First-principles data

## V2AlC [P6_3/mmc, no. 194], migration of the B interstitial, at the highest saddle for diffusion in three dimensions, B next to 2 C and 2 V
r²SCAN results
Bader charge of B: 0.82 e
Bader volume of B: 4.4 Å³

## (101) face of alpha-cristobalite SiO2 carrying 4.9 hydroxyls per square nanometre as single silanols, B atom (in a molecule with no bond to the surface; bonded to 3 O) of intact adsorbed B(OMe)3, coverage 0.61 per nm²
r²SCAN on r²SCAN+rVV10 geometries results
Bader charge of B (ground state): 2.35 e
Bader charge of B (with the core hole, counting its charge): 2.08 e
adsorbate's gain of Bader electrons with the core hole (which overstates the charge transfer): 0.08